Calculated properties

Formula, System, Theory, Remark, Shortest adsorbate-surface Ru-Ru bond length [Å], Shortest adsorbate-to-substrate F–Ru bond distance [Å], Shortest adsorbate-to-substrate P–Ru bond distance [Å], Maximum Ru-P bond length within the adsorbate [Å], Maximum F-P bond length within the adsorbate [Å]
Ru(PF3)4 adsorbed on Ru(0001) with an O precoverage of 7.5 nm⁻², 1.59 nm² of surface per periodic cell, rev-vdW-DF2, an adsorbed state may be short-lived, 2.71, 2.32, 2.38, 2.40, 1.67